With r2SCAN, we obtain for the Sc3Ag4YS8 (11-20) surface (space group No. 156) an E_surf of 0.99 J/m².

With r2SCAN, we obtain for a neutral N vacancy in Lu2YN3 (space group P-3m1) a net magnetic moment of the vacancy supercell relative to the pristine supercell of 0.00 μB.